Computed values

The complex formed by substitutional Hf on the Si site and interstitial H in alpha-quartz SiO₂ (charge -1) was studied in r2SCAN meta-GGA, where its Bader charge of one O atom 3.7 Å from the defect center equals -1.62 e, its Bader charge of one Si atom 3.8 Å from the defect center equals 3.22 e and its Bader charge of one Si atom 4.1 Å from the defect center equals 3.22 e.